Calculated properties

* Zn2AuMg (I4/mmm), (100) slab, 8.1 Å thin film: GGA-PBEsol (remark: doubtful) density of states within about 0.2 eV of the Fermi level 0.336 states/eV per atom
* HfMnIr2 (Fm-3m), (110) surface, 8.9 Å film: r²SCAN density of states within about 0.2 eV of the Fermi level 0.543 states/eV per atom, spin polarisation near the Fermi level -0.71 %, largest spin moment on one atom 4.239 μB